DFT results

the learned potential PET-MAD (on structures that it relaxed and DFT didn't) gives TiNiSi [F-43m] (ion: He, by: interstitial) a He interstitial migration barrier (MLIP) of 2.84 eV and a MLIP helium interstitial migration energy for three-dimensional diffusion of 2.84 eV.